DFT results

We ran r2SCAN on the C_N defect in orthorhombic BN in Fmm2 (1-in-12 doping, with +0.75% equibiaxial strain parallel to (010)) and found that its total magnetization of the cell is 1 μ_B and its maximum spin magnetic moment on a single atom is 0.314 μ_B.
When the C_N defect (next to 3 Si) in rhombohedral Ge3Si3N8 in R3 (1/16 substitution) is calculated with r2SCAN (remark: doubtful), the calculated largest spacing between adjacent energy levels near the Fermi level is 1.627 eV.
We ran PBE on orthorhombic lead titanium tin oxide (Pb2TiSnO6) in Amm2 and found that its ΔHf is -1.85 eV per atom.
We ran LDA on the Fe_Ni defect (site 1 of 2) in orthorhombic cobalt nickel silicide (CoNi3Si8) in Pmmm (1/6 substitution) (remark: doubtful: it includes the strain energy of another functional's geometry) and found that its substitution energy E_sub is -0.46 eV.